Calculated properties

Calculations on Ir1 Mo6 Si1 (Pm-3, cubic) (compare: mixture) with GGA-PBE yield a PBE band gap of 0.00 eV.
With GGA-PBE, we obtain for H1 Ni1 (Fm-3m, cubic) (compare: elements) a PBE band gap of 0.00 eV.